Computed values

crystal; case; theory; remark; result
a free-standing (110) film of 4 cation layers cut from rutile (P42/mnm) GeO2; 2×1 cell, with 2 NH3 taken up on each face per 36 Å² cell; one-shot HSE06 on r2SCAN+rVV10 orbitals and geometries; "not checked against measurements; sensitive to the arrangement of H; the k-mesh can miss a band edge"; bulk-referenced electron affinity (average of the two surfaces) 3.09 eV
t-Hf0.5Zr0.5O2 (100) slab in vacuum (P42/nmc, 8 cation layers); hkl relative to a 3.6 Å × 3.6 Å × 5.2 Å cell, alternating Hf and Zr cation planes, each surface covered with 3 HCl per 37 Å² cell; r2SCAN+rVV10; "not checked against measurements; some molecules are loosely bound and turn easily; sensitive to the arrangement of H; the k-mesh can miss a band edge"; bulk-referenced electron affinity (average of the two surfaces) 3.69 eV
free-standing θ-Al2O3(001) slab (C2/m) with 5 cation layers; Miller indices referred to a 11.8 × 2.9 × 5.6 Å cell, clean surface; HSE06 on r2SCAN+rVV10 geometries; "not checked against measurements; the k-mesh can miss a band edge"; E_vac − E_CBM(bulk) at the surface with the higher vacuum level 4.35 eV
free-standing (011) slab of polar orthorhombic (Pca21) HfO2 with 8 cation layers; polar c axis, 1 × (3 O → 2 N) per 37 Å² cell on each surface; HSE06 on r2SCAN+rVV10 geometries; "not checked against measurements; the k-mesh can miss a band edge"; "electron affinity (EA) based on the bulk conduction band edge, on the face with positive polarisation charge 0.99 eV; bulk-referenced electron affinity (negative polarization face) 1.74 eV"
free-standing (010) slab of polar orthorhombic (Pca21) ZrO2 with 6 cation layers; polar axis along c, 2 NH3 adsorbed on each surface per 27 Å² cell; HSE06 on r2SCAN+rVV10 geometries; "not checked against measurements; the lowest empty level may be a vacuum state; sensitive to the arrangement of H; the k-mesh can miss a band edge"; "average electron affinity (EA) of the top and bottom surfaces 0.58 eV; theoretical electronic band gap (counting any surface states) 4.69 eV"